Crystal & Symmetry & Functional & Calculated occupied-unoccupied gap [eV] & Maximum site-projected spin moment [μB] \\
\hline
MgV4O10 & P-1 & r2SCAN0 & 3.895 & 0.819 \\